Simulation summary

Crystal  Space group  Case  lab value  Method  Remark  Result
P21/c Ca3WO6(010) on Fd-3m Ge(110), fit 3  -  -  -  r²SCAN+rVV10  -  work of separation 1.28 J/m²; shortest distance across 1.88 Å; interface dipole -1.66 eV
α-Pt₂Si(112)/cubic K₂O(111) interface  -  -  -  r²SCAN+rVV10 with HSE06 band edges  this method failed a lab check: a barrier's change between two metals on one substrate  electron barrier 2.58 eV; hole barrier 0.636 eV
V/GaAs(100) metal-semiconductor junction  -  -  V on GaAs: Schottky barrier for electrons = 0.8 eV (film, 1e+16 carriers per cm³, MOCVD-grown GaAs, metal deposited in UHV, I-V)  r²SCAN with HSE06 band edges  this method failed a lab check: a barrier's change between two contacts on one III–V crystal; this method failed a lab check: a barrier's change between two nitrides or other such compounds on Si or Ge  electron barrier 0.756 eV; hole barrier 0.470 eV
tetragonal AgInSe₂(101)/tetragonal Ba₂ZnN₂(110)  -  -  -  r²SCAN+rVV10  -  work of separation 1.23 J/m²; shortest distance across 2.15 Å; interface dipole 2.55 eV
orthorhombic Rb₂ZnCl₄(001)/orthorhombic Si₂CN₄(100)  -  -  -  r²SCAN+rVV10  -  work of separation 0.506 J/m²; shortest distance across 1.96 Å; interface dipole -1.38 eV
tetragonal Ba₂HfS₄(001)/cubic Si(100)  -  -  -  r²SCAN+rVV10  -  work of separation 0.704 J/m²; shortest distance across 2.19 Å; interface dipole -2.55 eV
fcc Ag(100)/cubic K₂SiF₆(111), coincidence cell 2  -  -  -  r²SCAN+rVV10  -  shortest distance across 3.00 Å; interface dipole 0.931 eV
rhombohedral InGaZnO₄(112̄0)/trirutile ZnSb₂O₆(101) heterojunction  -  -  -  r²SCAN+rVV10 with HSE06 band edges  -  valence offset (film less substrate) 1.01 eV; conduction offset (film less substrate) 1.19 eV
cubic LaB₆(111)/cubic TiC(100)  -  -  -  r²SCAN+rVV10  -  work of separation 1.76 J/m²; shortest distance across 1.67 Å; contact potential -0.824 eV
MoS2 on CdPSe3  -  -  -  r²SCAN+rVV10 with HSE06 band edges  -  electron barrier from the lower sheet into the upper -0.280 eV
Os3Ga on amorphous HfSiO4  -  -  -  r²SCAN  a learned potential made the glass; this method failed a lab check: effective work function on HfO₂  effective work function 4.18 eV
cubic YSb(100)/cubic Y₃Al₅O₁₂(100) interface  -  -  -  r²SCAN+rVV10 with HSE06 band edges  this method failed a lab check: a barrier's change between two metals on one substrate  electron barrier 1.79 eV; hole barrier 4.46 eV
hexagonal NbSi₂(101̄0)/orthorhombic CaBr₂(110)  -  -  -  r²SCAN+rVV10  -  shortest distance across 2.72 Å; interface dipole -0.611 eV
Be₂MgTe₃  Cmc2₁, #36  (100) face  -  r²SCAN  -  ionization potential 6.0 eV
rhombohedral BaSnF₆(101̄0)/tetragonal ZrO₂(001)  -  -  -  r²SCAN+rVV10  -  work of separation 1.02 J/m²; shortest distance across 1.98 Å; interface dipole -0.915 eV
tetragonal Ta₂Se(001)/tetragonal GeO₂(100) interface  -  -  -  r²SCAN+rVV10 with HSE06 band edges  this method failed a lab check: a barrier's change between two metals on one substrate  electron barrier -0.136 eV; hole barrier 3.89 eV